Calculated properties

With derived from DFT (r2SCAN), we obtain for Cs5Li3Al6TiF30 (space group Cm, No. 8) an Eg (r2SCAN starting point of G0W0) of 5.33 eV.